Task: estimate the DFT (r2SCAN) result for shear displacement of 1/2[11̄0] across the (111) slip plane in InP (F4̄3m, No. 216) (in the glide set) (remark: not checked against measurements).
Answer: unstable stacking fault energy (relaxed only along the normal) 3247 mJ/m², fraction of the slip at the energy's maximum (relaxed only along the normal) 0.5 and greatest restoring stress (relaxed only along the normal) 29.19 GPa

Q: What does DFT (r2SCAN) give for slip by 1/6[11-2] on (111) in Si (Fd-3m) (in the glide set, under 2% tensile biaxial strain in the plane) (remark: not checked against measurements)?
A: The unstable stacking fault energy (relaxed only along the normal) is 1801 mJ/m², the fraction of the slip at the energy's maximum (relaxed only along the normal) is 0.5, the greatest restoring stress (relaxed only along the normal) is 26.54 GPa and the fault energy after the whole slip (relaxed only along the normal) is 80.8 mJ/m².

Task: estimate the PBEsol on r2SCAN geometries result for shear displacement of 1/3[1̄21̄0] across the (101̄0) slip plane in BeO (P6₃mc, No. 186) (between atomic planes 0.78 Å apart, between its closer planes) (remark: not checked against measurements).
Answer: unstable stacking fault energy (relaxed only along the normal) 2909 mJ/m²

Task: estimate the DFT (r2SCAN) result for shear displacement of 1/3[11̄00] across the (0001) slip plane in ZnO (P6₃mc, No. 186) (in the glide set, under 2% compressive biaxial strain in the plane) (remark: not checked against measurements).
Answer: unstable stacking fault energy (relaxed only along the normal) 1077 mJ/m², fraction of the slip at the energy's maximum (relaxed only along the normal) 0.5, greatest restoring stress (relaxed only along the normal) 19.22 GPa and fault energy after the whole slip (relaxed only along the normal) 48.2 mJ/m²

Task: estimate the HSE06 on r2SCAN geometries result for slip by 1/3[-1100] on (0001) in SiC (P63mc) (4H polytype, in the glide set, under 3% compressive strain along the plane's normal, counting the work against that constant stress) (remark: not checked against measurements).
Answer: unstable stacking fault energy (relaxed only along the normal) 3411 mJ/m² and fault energy after the whole slip (relaxed only along the normal) 20.7 mJ/m²

Q: What does PBEsol on r2SCAN geometries give for shear displacement of 1/3[11̄00] across the (0001) slip plane in GaN (P6₃mc, No. 186) (in the glide set, under 2% compressive biaxial strain in the plane) (remark: not checked against measurements)?
A: The unstable stacking fault energy (relaxed only along the normal) is 2023 mJ/m² and the fault energy after the whole slip (relaxed only along the normal) is 38.9 mJ/m².

Q: What does DFT (r2SCAN) give for shear displacement of 1/3[21̄1̄0] across the (0001) slip plane in Mg (P6₃/mmc, No. 194) (remark: not checked against measurements)?
A: The unstable stacking fault energy (also relaxed sideways) is 113 mJ/m² and the fraction of the slip at the energy's maximum (also relaxed sideways) is 0.72.

Task: estimate the LDA on r2SCAN geometries result for shear displacement of 1/3[1̄21̄0] across the (101̄0) slip plane in Os (P6₃/mmc, No. 194) (under 2% compressive biaxial strain in the plane) (remark: not checked against measurements).
Answer: unstable stacking fault energy (also relaxed sideways) 1392 mJ/m²

Q: What does RPBE on r2SCAN geometries give for shear displacement of 1/6[112̄] across the (111) slip plane in Pb (Fm3̄m, No. 225) (remark: not checked against measurements)?
A: The unstable stacking fault energy (relaxed only along the normal) is 52.2 mJ/m² and the fault energy after the whole slip (relaxed only along the normal) is 43.6 mJ/m².

Q: What does DFT (r2SCAN) give for slip by 1/2[1-10] on (111) in PbS (Fm-3m) (remark: not checked against measurements; the crystal is soft or unstable, so it depends on the cell's height)?
A: The unstable stacking fault energy (relaxed only along the normal) is 514 mJ/m², the fraction of the slip at the energy's maximum (relaxed only along the normal) is 0.5 and the greatest restoring stress (relaxed only along the normal) is 4.08 GPa.

Task: estimate the DFT (r2SCAN) result for shear displacement of 1/2[11̄1] across the (110) slip plane in WSi₂ (I4/mmm, No. 139) (between atomic planes 2.34 Å apart, under 3% tensile strain along the plane's normal, counting the work against that constant stress) (remark: not checked against measurements).
Answer: unstable stacking fault energy (also relaxed sideways) 1855 mJ/m² and fraction of the slip at the energy's maximum (also relaxed sideways) 0.25

Task: estimate the LDA on r2SCAN geometries result for shear displacement of 1/3[1̄21̄0] across the (101̄0) slip plane in AlN (P6₃mc, No. 186) (between atomic planes 1.79 Å apart, with 10×10²⁰ free electrons per cm³) (remark: not checked against measurements).
Answer: unstable stacking fault energy (relaxed only along the normal) 2470 mJ/m²

Task: estimate the DFT (r2SCAN) result for slip by [001] on (110) in IrAl (Pm-3m) (under 3% compressive strain along the plane's normal, counting the work against that constant stress) (remark: not checked against measurements; the true top may lie between two points).
Answer: unstable stacking fault energy (also relaxed sideways) 1191 mJ/m² and fraction of the slip at the energy's maximum (also relaxed sideways) 0.73

Q: What does LDA on r2SCAN geometries give for slip by [010] on (101) in TiGe2 (Fddd) (between atomic planes 1.03 Å apart, axes b < a < c) (remark: not checked against measurements)?
A: The unstable stacking fault energy (relaxed only along the normal) is 2380 mJ/m².

Q: What does PBEsol on r2SCAN geometries give for shear displacement of 1/2[11̄0] across the (110) slip plane in PtAl₂ (Fm3̄m, No. 225) (between atomic planes 2.09 Å apart) (remark: not checked against measurements)?
A: The unstable stacking fault energy (also relaxed sideways) is 834 mJ/m².

Q: What does DFT (r2SCAN) give for shear displacement of 1/3[1̄21̄0] across the (101̄0) slip plane in CdS (P6₃mc, No. 186) (between atomic planes 2.35 Å apart, under 2% tensile biaxial strain in the plane) (remark: not checked against measurements)?
A: The unstable stacking fault energy (relaxed only along the normal) is 644 mJ/m², the fraction of the slip at the energy's maximum (relaxed only along the normal) is 0.5 and the greatest restoring stress (relaxed only along the normal) is 5.17 GPa.

Task: estimate the PBEsol on r2SCAN geometries result for shear displacement of 1/2[11̄1̄] across the (110) slip plane in In (I4/mmm, No. 139) (remark: not checked against measurements).
Answer: unstable stacking fault energy (relaxed only along the normal) 141 mJ/m²

Task: estimate the LDA on r2SCAN geometries result for slip by 1/2[10-1] on (111) in TiAl (P4/mmm) (remark: not checked against measurements).
Answer: unstable stacking fault energy (relaxed only along the normal) 944 mJ/m² and fault energy after the whole slip (relaxed only along the normal) 741 mJ/m²

Q: What does RPBE on r2SCAN geometries give for slip by 1/3[-1-123] on (11-22) in Zr (P63/mmc) (remark: not checked against measurements)?
A: The unstable stacking fault energy (also relaxed sideways) is 705 mJ/m².

Task: estimate the PBEsol on r2SCAN geometries result for shear displacement of 1/2[11̄0] across the (111) slip plane in GaAs (F4̄3m, No. 216) (in the shuffle set, with 2×10²⁰ free holes per cm³) (remark: not checked against measurements).
Answer: unstable stacking fault energy (also relaxed sideways) 1050 mJ/m²

Q: What does LDA on r2SCAN geometries give for shear displacement of 1/6[112̄] across the (111) slip plane in ZnSe (F4̄3m, No. 216) (in the glide set, with 10×10²⁰ free electrons per cm³) (remark: not checked against measurements)?
A: The unstable stacking fault energy (relaxed only along the normal) is 809 mJ/m² and the fault energy after the whole slip (relaxed only along the normal) is 33.0 mJ/m².

Task: estimate the DFT (r2SCAN) result for slip by 1/2[1-10] on (111) in Ge (Fd-3m) (in the shuffle set, with 10×10²⁰ free electrons per cm³) (remark: not checked against measurements).
Answer: unstable stacking fault energy (relaxed only along the normal) 1171 mJ/m², fraction of the slip at the energy's maximum (relaxed only along the normal) 0.5 and greatest restoring stress (relaxed only along the normal) 9.39 GPa

Task: estimate the LDA on r2SCAN geometries result for slip on (001) with slip vector [010] in PdSi (Pnma, No. 62) (between atomic planes 0.88 Å apart, axes b < a < c) (remark: not checked against measurements).
Answer: unstable stacking fault energy (also relaxed sideways) 1270 mJ/m²

Q: What does HSE06 on r2SCAN geometries give for slip by 1/3[-1-123] on (11-22) in GaP (P63mc) (between atomic planes 1.23 Å apart) (remark: not checked against measurements)?
A: The unstable stacking fault energy (also relaxed sideways) is 1988 mJ/m².

Q: What does RPBE on r2SCAN geometries give for shear displacement of 1/2[111̄] across the (112) slip plane in FeAl (Pm3̄m, No. 221) (remark: not checked against measurements)?
A: The unstable stacking fault energy (relaxed only along the normal) is 1051 mJ/m² and the fault energy after the whole slip (relaxed only along the normal) is 517 mJ/m².

Task: estimate the RPBE on r2SCAN geometries result for slip by 1/2[11-1] on (112) in RhAl (Pm-3m) (remark: not checked against measurements; the energy rises all the way to the end).
Answer: unstable stacking fault energy (relaxed only along the normal) 1356 mJ/m²

Q: What does PBEsol on r2SCAN geometries give for shear displacement of 1/2[110] across the (001) slip plane in PbTe (Fm3̄m, No. 225) (between atomic planes 3.27 Å apart) (remark: not checked against measurements)?
A: The unstable stacking fault energy (relaxed only along the normal) is 333 mJ/m².

Task: estimate the RPBE on r2SCAN geometries result for slip by [0001] on (11-20) in ZrB2 (P6/mmm) (between atomic planes 1.58 Å apart) (remark: not checked against measurements).
Answer: unstable stacking fault energy (relaxed only along the normal) 3210 mJ/m²

Task: estimate the DFT (r2SCAN) result for shear displacement of 1/6[112̄] across the (111) slip plane in Cu₃Pt (Pm3̄m, No. 221) (between atomic planes 2.13 Å apart) (remark: not checked against measurements).
Answer: unstable stacking fault energy (relaxed only along the normal) 195 mJ/m², fraction of the slip at the energy's maximum (relaxed only along the normal) 0.57, greatest restoring stress (relaxed only along the normal) 3.75 GPa and fault energy after the whole slip (relaxed only along the normal) 147 mJ/m²

Q: What does PBEsol on r2SCAN geometries give for slip by 1/6[11-2] on (111) in BN (F-43m) (in the glide set, under 2% tensile biaxial strain in the plane) (remark: not checked against measurements)?
A: The unstable stacking fault energy (relaxed only along the normal) is 3092 mJ/m² and the fault energy after the whole slip (relaxed only along the normal) is 231 mJ/m².

Q: What does LDA on r2SCAN geometries give for slip on (001) with slip vector [100] in CaF₂ (Fm3̄m, No. 225) (between atomic planes 1.36 Å apart) (remark: not checked against measurements)?
A: The unstable stacking fault energy (relaxed only along the normal) is 999 mJ/m².

Q: What does HSE06 on r2SCAN geometries give for shear displacement of 1/2[11̄0] across the (111) slip plane in AlP (F4̄3m, No. 216) (in the glide set) (remark: not checked against measurements)?
A: The unstable stacking fault energy (also relaxed sideways) is 1481 mJ/m².